DFT results

hydroxylated (101) surface of α-cristobalite SiO₂, 4.9 OH nm⁻², all single silanols, reaction O-WF5* + NH3 → O-WF4(NH2)* + HF (co-reactant's ligand exchange; following O-H* + WF6 → O-WF5* + HF; the grafted W is bonded to one O of the surface), 1.63 nm² surface cell | RPBE//r2SCAN+rVV10 (remark: not checked against measurements) | E_ads before reaction (negative = bound): -0.04 eV | ΔE_rxn from the separated reactants to the separated products, at the most favourable site found: 0.55 eV
otherwise Cl-passivated Si(001)-(2 × 1) surface, reaction Ge2H6(g) → Ge2H5* + H* (dissociative adsorption) at the two atoms of one dimer (bare Si and bare Si), 2.36 nm² supercell | r2SCAN+rVV10 (remark: not checked against measurements) | adsorption energy E_ads of the reactant (negative = exothermic): -0.81 eV | E_rxn of the product vs. separated reactants: -2.76 eV
chlorine-terminated Ge(111) surface, reaction H(g) + Cl* → HCl(g) (abstraction by a radical) at a surface Ge atom, 1.25 nm² surface cell | r2SCAN+rVV10 (remark: not checked against measurements) | E_ads before reaction (negative = bound): -0.04 eV | energy of reaction between isolated reactants and isolated products: -0.93 eV | energy change from separated reactants to products still adsorbed on the surface: -1.08 eV | E_des of the gaseous product: 0.14 eV
InP(100)-(2×2), ending in P dimers with one H each, etch step *PH + HBr(g) → Br (on 2 In) + *PH-H (HBr splitting its H-Br bond), 1.39 nm² cell | r2SCAN+rVV10 (remark: not checked against measurements) | E_ads before reaction (negative = bound): -0.48 eV | reaction energy with the separated reactants as the zero of energy: -1.25 eV
clean Si(001)-(2×1), reaction SiH3CH3(g) → SiH2CH3* + H* (dissociative adsorption; SiH2CH3 goes to the Ge atom and H to the Si atom) at neighbouring atoms of two dimers in one row (bare Si and bare Ge), 2.36 nm² surface cell | HSE06-D3(BJ)//r2SCAN+rVV10 (remark: not checked against measurements) | E_ads before reaction (negative = bound): -0.67 eV
clean rutile TiO₂(110) surface, etch step PF3(g) → F (on 1 Ti) + PF2 (on 1 O and 1 Ti) (PF3 breaking its P-F bond), 1.15 nm² surface cell | RPBE//r2SCAN+rVV10 (remark: not checked against measurements; sensitive to the slab's thickness) | E_ads before reaction (negative = bound): 0.28 eV | reaction energy with the separated reactants as the zero of energy: -0.54 eV
aminated monoclinic HfO2(001), with 3.8 bridging NH2 and 3.8 bridging OH per nm², reaction N-H* + HfCl4 → N-HfCl3* + HCl (first ligand exchange), 1.06 nm² surface cell | HSE06-D3(BJ)//r2SCAN+rVV10 (remark: not checked against measurements) | E_ads before reaction (negative = bound): -2.65 eV | ΔE_rxn from the separated reactants to the separated products, at the most favourable site found: -1.26 eV
bare GaN(112̄0), reaction NH3(g) → NH2* + H* (dissociative adsorption; NH2 goes to the Ga atom and H to the N atom) at two bonded surface atoms (bare Ga and bare N), 1.14 nm² surface cell | HSE06-D3(BJ)//r2SCAN+rVV10 (remark: not checked against measurements) | E_ads before reaction (negative = bound): -1.75 eV | reaction energy with the separated reactants as the zero of energy, to the product: -1.39 eV
clean monoclinic ZrO₂(1̄11) surface, ligand transfer O* + SF4 → O-SF3* + F*, which hands F to a top Zr atom (originally bonded to 6 O), 1.33 nm² surface cell | rev-vdW-DF2//r2SCAN+rVV10 (remark: not checked against measurements) | E_ads before reaction (negative = bound): -0.78 eV | reaction energy with the separated reactants as the zero of energy: -1.59 eV | minimum ΔE_rxn over the sites sampled (separated reactants → product): -1.67 eV
bare alpha-Al₂O₃(11̄02), etch step HCl(g) → Cl (on 1 Al) + H (on 1 O) (HCl splitting its H-Cl bond, starting over Al and O), 1.22 nm² surface cell | HSE06-D3(BJ)//r2SCAN+rVV10 (remark: not checked against measurements) | E_ads before reaction (negative = bound): -0.56 eV | reaction energy with the separated reactants as the zero of energy: -2.06 eV
Si(001)-2x1:Cl containing one C atom in the subsurface position right below the reaction site, reaction SiH4(g) + Cl* → H* + SiH3Cl(g) (exchange with a surface group; the two bonds swap partners) at a surface Si atom, 2.36 nm² surface cell | HSE06-D3(BJ)//r2SCAN+rVV10 (remark: not checked against measurements) | E_ads before reaction (negative = bound): -0.19 eV | energy of reaction between isolated reactants and isolated products: -0.02 eV | energy change from separated reactants to products still adsorbed on the surface: -0.31 eV | E_des of the gaseous product: 0.30 eV
β-Si₃N₄(0001) functionalized with 6.0 NH₂ and 6.0 NH per square nanometer, reaction N-SiH3* + NH2 → N-SiH2* + NH3 (hydrogen abstraction by a radical; following N-H* + SiH3(NiPr2) → N-SiH3* + HNiPr2; the grafted Si is bonded to one NH of the surface), 1.50 nm² supercell | rev-vdW-DF2//r2SCAN+rVV10 (remark: not checked against measurements; no other adsorption site was searched) | adsorption energy E_ads of the reactant (negative = exothermic): -0.19 eV